DFT results

Task: estimate the r²SCAN result for ZnTcF$_{6}$ [R-3].
Answer: shear modulus μ 27 GPa and modulus of elasticity in tension 62 GPa

Task: estimate the r²SCAN+rVV10 result for PbCrO$_{3}$ [R-3].
Answer: shear modulus μ 31 GPa and modulus of elasticity in tension 77 GPa

Q: What does r²SCAN+rVV10 give for Ag$_{2}$Te [P2$_{1}$2$_{1}$2$_{1}$]?
A: The shear modulus μ is 17 GPa and the modulus of elasticity in tension is 47 GPa.

Q: What does PBE give for CoInO3 [R3c] (no spin)?
A: The shear modulus μ is 85 GPa and the modulus of elasticity in tension is 217 GPa.

Task: estimate the r²SCAN result for RbPtTe [P6$_{3}$/mmc].
Answer: shear modulus μ 16 GPa and modulus of elasticity in tension 43 GPa

Task: estimate the r²SCAN result for WRe$_{2}$B [Pnma] (no spin).
Answer: shear modulus μ 156 GPa and modulus of elasticity in tension 411 GPa

Task: estimate the PBE result for Cr$_{3}$OsH$_{2}$ [P-6m2].
Answer: shear modulus μ 146 GPa and modulus of elasticity in tension 373 GPa

Q: What does r²SCAN give for GdRhAs [Pnma]?
A: The shear modulus μ is 62 GPa and the modulus of elasticity in tension is 161 GPa.